Computed values

Crystal, Symmetry, Case, Functional, Remark, Result
gas-phase reaction BiH2(NiPr2) → BiH2(NHiPr) + propene, -, -, ωB97M-V//PBE0-D3(BJ), not checked against measurements, "Δ‡H at 298 K (one step) 253.7 kJ mol⁻¹; GTS − G_reactants at 298 K and 1 bar, single step 251 kJ mol⁻¹; GTS − G_reactants at 500 K and 1 bar, single step 249 kJ mol⁻¹; GTS − G_reactants at 700 K and 1 bar, single step 247 kJ mol⁻¹"
pristine GaN(10-10), -, "etch step (*N)2(*NH)GaCl → the surface without it + GaCl(g) (GaCl leaving; once the site has reacted with 1 HCl), lateral cell size: 0.99 nm²", r2SCAN+rVV10, it's only for a move to another site; the saddle covers only part of the step; the saddle may be that of another motion; so low a frequency is only rough, lower bound on the wavenumber of the unstable (imaginary) mode at the TS 35 cm⁻¹
amorphous InGaO_x (In/Ga = 1/2), -, "O atom (neighbours Ga at 1.89 Å (which has 5 O), In at 2.07 Å (5 O), In at 2.19 Å (5 O); 2.36 Å from the defect) at an O vacancy (charge +1; the missing O was bonded to 1 In and 2 Ga; nearest metals Ga at 1.8 Å, Ga at 1.9 Å, In at 2.0 Å, Ga at 3.0 Å and Ga at 3.3 Å)", HSE06 on r2SCAN geometries, a learned potential made the glass; this form is never the stable one in HSE06, integrated s spin density within the atom's PAW sphere 0.010 electrons; α minus β p-electron population in the atom's PAW sphere 0.054 electrons
cubic Al, "Fm-3m, cubic", Fe_Al defect, r²SCAN, it's magnetic in only some functionals, "relaxation volume in a 216-site supercell -8.2 Å3; d_min(defect–Al) 2.76 angstrom; local magnetic moment of the Fe defect atom, positive when parallel to the cell's total moment 2.29 μ_B"
OH adsorbed at the bare (110) facet of RuAl, -, "undissociated, 1.00 molecules/nm²", r2SCAN+rVV10, -, energy cost of deforming the surface to its adsorbed geometry 0.21 eV; adsorbate strain energy (distortion/interaction analysis) 0.01 eV; interaction energy between the deformed adsorbate and the deformed surface -4.02 eV; dispersion component of the adsorption energy from the nonlocal correlation functional -0.13 eV; change in vibrational zero-point energy (ZPE) due to adsorption 0.13 eV; highest harmonic vibrational frequency of the adsorbate 3798 cm⁻¹
orthorhombic Pca2₁ HfO2, -, "in-plane lattice fixed to the polar phase's (101) plane at -2% biaxial strain, most stable orientation of this phase", HSE06 on r2SCAN+rVV10 geometries, not checked against measurements, "E_HOMO − E_HOMO(polar Pca2_1 film), anion-aligned 0.00 eV; CBM relative to the polar Pca21 film's CBM, anion-aligned 0.00 eV"
"magnesium-doped ZrO2 in the polar Pca2_1 phase, Mg on 3.12% of cation sites with compensating V_O on 1.56% of O sites", -, "(001) film, -3% biaxial strain, Zr31MgO63 SQS cell, homogeneous polarization switching via the tetragonal phase", r2SCAN+rVV10, not checked against measurements, "energy barrier to polarisation reversal, ΔEb 36.2 meV per formula unit; total energy change on polarization reversal with the dopant configuration frozen 11.6 meV per formula unit; spontaneous polarisation along c, taken as half the switched charge 58.9 μC cm⁻²"
GaN in the NaCl (B1) structure containing 16.7% magnesium and 16.7% zirconium on the metal sites, -, "cell and ions relaxed to zero stress, single Ga32Mg8Zr8N48 SQS cell", r²SCAN, not checked against measurements, unit-cell edge length a 4.323 angstrom